Computed values

## CdInAlO4 (R3m), (11-20) surface, 5.0 Å film
MACE-MPA-0 (machine-learned potential) results
E_surf: 0.91 J/m²

## Ga5AlN6 (Cm), neutral Ga vacancy (V_Ga) (site 4 of 5), 36-atom supercell, elemental reference states
DFT (PBE) results
E_form: 6.97 eV

## TaSn2S6 (P-3m1), neutral Sn-on-S antisite (site 1 of 3), 36-atom cell
PBE+D3(BJ) results
mean outward relaxation of the nearest neighbours around the defect: 0.078 Å
largest host-atom relaxation distance: 0.177 Å

## (11-20) CuPt-type InGaP2 surface, film thickness 6.0 Å
DFT (PBEsol) results
CBM depth below vacuum: 4.86 eV

## (110) Cs2Ga2Br3Cl3 surface (Fmm2), film thickness 11.3 Å
HSE06 hybrid DFT results
calculated energy gap: 1.64 eV

## MnFePtNi (P4mm), neutral Mn vacancy, 32-atom cell
DFT (PBEsol) results
mean outward relaxation of the nearest neighbours around the defect: -0.037 Å
largest host-atom relaxation distance: 0.132 Å

## Co4GeSi3 (R3), neutral Si-on-Ge antisite defect (Si_Ge), 32-atom supercell, elemental reference states
DFT-LDA results
remark: doubtful: it includes the strain energy of another functional's geometry
E_form: -0.77 eV

## hexagonal La2O3, neutral La self-interstitial (La_i), 30 atoms per supercell
DFT (PBEsol) results
largest host-atom relaxation distance: 0.289 Å